formula; symmetry; functional; result
Cs2LiPuI6; C2/m; r2SCAN+rVV10; "nearest-neighbour Li–I distance 2.96 angstrom; nearest-neighbour Pu–I distance 3.07 angstrom; nearest-neighbour Cs–I distance 3.96 angstrom"
Sc6AuSb2; P-62m; DFT (r2SCAN); computed energy gap 0.00 eV
K2BiUO6; P4/m; DFT (r2SCAN); "nearest-neighbour U–O distance 1.98 angstrom; nearest-neighbour Bi–O distance 2.08 angstrom; nearest-neighbour K–O distance 2.84 angstrom"
Pu2Br3Cl; C2/m; r2SCAN+U; "nearest-neighbour Pu–Cl distance 2.93 angstrom; nearest-neighbour Pu–Br distance 3.04 angstrom"
BiNiIO6; P-31c; DFT (r2SCAN); volume 12.9 A^3/atom
LaIr2Al5; Immm; DFT (r2SCAN); "ε″ (interband, 3 eV) 10; ε″ (interband, 5 eV) 8.4"
C20H16Cd2N10O16; P-1; r2SCAN+rVV10; "elastic stiffness constant C45 -6.4 GPa; elastic stiffness constant C46 1.3 GPa; elastic stiffness constant C56 -1.2 GPa"
NaLiBa2Br6; P2_1/c; r2SCAN+rVV10; "m* of holes at 12° from the a-axis 1.2 m0; hole effective mass along the b axis 3.4 m0; mh* (12° from c*) 3.8 m0"